DFT results

## BaSrBiSbO6 (space group Cm)
MACE-MPA-0 (machine-learned potential) results
remark: doubtful: the cell and its end members may not have kept one structure
energy of mixing from Ba2BiSbO6 and Sr2BiSbO6 in the C2/m structure: 7.521 meV/atom